Compound & Theory & Result \\
\hline
LaRhO$_{3}$(001) with a TiSi$_{2}$(111) (Fddd) overlayer & r2SCAN+rVV10 & shortest distance across the interface 1.67 Å; interface dipole 0.758 eV \\
BeSe(110) with a Pt(111) overlayer, fit 2 & r2SCAN+rVV10 & shortest distance across the interface 2.22 Å; interface dipole 1.02 eV \\
I4/mmm NbGa3(101) on Cmcm CaPtO3(010) & r2SCAN+rVV10 & shortest distance across the interface 1.76 Å; interface dipole -2.37 eV \\
CaCrO$_{4}$(101) with an Ag(110) overlayer, fit 4 & r2SCAN+rVV10 & shortest distance across the interface 2.33 Å; interface dipole 0.708 eV \\
Pm-3m TbHg(111) on P3121 Se(10-10) & r2SCAN+rVV10 & shortest distance across the interface 2.81 Å; interface dipole -1.71 eV \\
Sr$_{3}$P$_{4}$(100) with a ZnSe(100) overlayer, fit 3 & r2SCAN+rVV10 & shortest distance across the interface 2.26 Å \\
Im-3m Nb(110) on P42/nmc Zn3P2(100) & r2SCAN+rVV10 & shortest distance across the interface 2.49 Å; interface dipole -0.0114 eV \\
CuBS$_{2}$(110) with a ScPd$_{3}$(100) overlayer & r2SCAN+rVV10 & shortest distance across the interface 2.15 Å; interface dipole -0.535 eV \\
cubic CdS(111)A with a Pd(111) overlayer & r2SCAN+rVV10 & shortest distance across the interface 2.20 Å; interface dipole -0.203 eV \\
Nd$_{2}$O$_{2}$Te(103) with a Mg(10$\bar{1}$0) overlayer & r2SCAN+rVV10 & shortest distance across the interface 1.99 Å; interface dipole 0.685 eV \\
Im-3m W(110) on Fm-3m K2O(110), fit 2 & r2SCAN+rVV10 & shortest distance across the interface 1.88 Å; interface dipole 4.91 eV \\
P213 CoSi(100) on I4/mmm Ca4P2O(001) & r2SCAN+rVV10 & shortest distance across the interface 2.43 Å; interface dipole 2.01 eV \\
trigonal GeO$_{2}$(10$\bar{1}$1) with a SmRh(110) overlayer & r2SCAN+rVV10 & shortest distance across the interface 2.24 Å \\
R-3m LiPb(11-20) on I-42m Cu2CdSiTe4(110) & r2SCAN+rVV10 & shortest distance across the interface 2.69 Å; interface dipole -1.22 eV \\
hexagonal CdSe(10$\bar{1}$0) with an Ag(100) overlayer, fit 4 & r2SCAN+rVV10 & shortest distance across the interface 2.61 Å; interface dipole -0.568 eV \\
Ba$_{2}$HfS$_{4}$(001) with a LaTe(100) overlayer & r2SCAN+rVV10 & shortest distance across the interface 2.94 Å; interface dipole 0.466 eV \\
I4/mmm ZrH2(112) on Pnna GeAsSe(001), fit 2 & r2SCAN+rVV10 & shortest distance across the interface 2.40 Å; interface dipole -1.74 eV \\
MgNb$_{2}$O$_{6}$(100) with a NbRu(111) overlayer & r2SCAN+rVV10 & shortest distance across the interface 2.09 Å; interface dipole 1.41 eV \\
Fm-3m Co2FeAl(111) on P63/mmc MoSe2(0001) & r2SCAN+rVV10 & shortest distance across the interface 2.37 Å; interface dipole -0.466 eV \\
CdO(100) with an Al(111) overlayer & r2SCAN+rVV10 & shortest distance across the interface 1.85 Å; interface dipole 0.742 eV \\
Te(10$\bar{1}$0) with a HoAs(100) overlayer, fit 2 & r2SCAN+rVV10 & shortest distance across the interface 3.03 Å; interface dipole -0.392 eV \\
Mg$_{3}$NF$_{3}$(100) with an IrO$_{2}$(110) overlayer & r2SCAN+rVV10 & shortest distance across the interface 1.98 Å; interface dipole 1.55 eV \\
Fm-3m Rh(111) on P-3m1 CaMg2Bi2(0001) & r2SCAN+rVV10 & shortest distance across the interface 2.61 Å; interface dipole 2.08 eV \\
Fm-3m Ni(100) on F-43m GaP(100) & r2SCAN+rVV10 & shortest distance across the interface 2.15 Å; interface dipole -1.07 eV \\